Computed values

| Formula | Case | Method | Remark | log10 of the net turnover frequency in s⁻¹ at 150 °C, neglecting competing reactions | log10 of the net turnover frequency in s⁻¹ at 250 °C, neglecting competing reactions | log10 of the net turnover frequency in s⁻¹ at 350 °C, neglecting competing reactions |
|---|---|---|---|---|---|---|
| a-SiO2 (4.1 OH/nm²) | reaction O-H* + HfCp2Cl2 → O-Hf(C5H5)Cl2* + CpH (HfCp2Cl2 = dichlorobis(cyclopentadienyl)hafnium) at a full inhibitor layer of acetic acid (bound by AcOH + OH* → C2H3O2* + H2O; 3.4 per nm²), lateral cell area 1.45 nm², under 10 Pa of gas | transition-state theory on r²SCAN+rVV10 | not checked against measurements; a spectator ligand has slipped on or left its metal; one patch of a glass that a learned potential made; the slab has a lower form; with estimated vibrations | -32.8 | -27.1 | -23.3 |